Q: What does r²SCAN+rVV10 give for LiNiF3 (space group R-3)?
A: The density is 4.09 g/cm³, the energy above competing phases is 23 meV/atom and the cohesive energy is 4.46 eV/atom.

Q: What does r²SCAN+U give for F7LiNiV (space group C2, #5)?
A: The calculated least direct gap is 0.89 eV.

Task: estimate the r2SCAN result for inverse spinel Cd2O4Sn (space group Imma, #74).
Answer: magnetic moment 0.00 μB/atom

Q: What does r²SCAN+rVV10 give for AlNaTe2 (space group P-4m2, #115)?
A: The formation energy is -0.74 eV/atom.

Task: estimate the PBE result for double perovskite AlH6LiNa2.
Answer: magnetic moment 0.00 μB/atom

Task: estimate the PBEsol against the same structure result for β-Bi2Pd (compare: structure).
Answer: energy in PBEsol above the lower structure in its try's report 42 meV per atom

Q: What does r2SCAN give for B3GdIr6 (space group Pm, #6)?
A: The formation energy is -0.35 eV/atom.

Task: estimate the r²SCAN+rVV10 result for KC3F (space group P-3m1).
Answer: calculated band gap 0.00 eV

Task: estimate the HSE06 result for As4CaMg5 (space group P-3m1, #164).
Answer: calculated band gap 1.66 eV

Task: estimate the r2SCAN result for CuGe3Hf5 (space group P63/mcm, #193).
Answer: magnetic moment 0.00 μB/atom

Q: What does r²SCAN+rVV10 give for KC6F (space group P-6m2)?
A: The formation energy is -0.67 eV/atom.

Task: estimate the r2SCAN result for H3Li7O2 (space group I4/mmm, #139).
Answer: bulk modulus 47 GPa

Q: What does r2SCAN give for Al3NiRh3 (space group R-3, #148)?
A: The magnetic moment is 0.00 μB/atom.

Q: What does r2SCAN give for FeMn6Si2Zn (space group I4/m, #87)?
A: The calculated band gap is 0.00 eV.

Task: estimate the r2SCAN result for FeH7Sc (space group R3m, #160).
Answer: formation energy -0.22 eV/atom

Q: What does r2SCAN give for NbScTc4 (space group F-43m, #216)?
A: The volume is 16.3 Å³/atom.